NiMn2Ti3(PO4)6 (R3)
functional: r²SCAN+U
m*_DOS (electrons): 14 m_0
300 K effective density of conduction-band states N_C: 1.2e+21 cm^-3
CB1–CB2 separation within the CBM spin channel: 0.10 eV
E_CBM(opposite spin) − E_CBM: 0.00 eV
valence-band hole effective mass: 11 m_0
m_h* (DOS): 8.4 m_0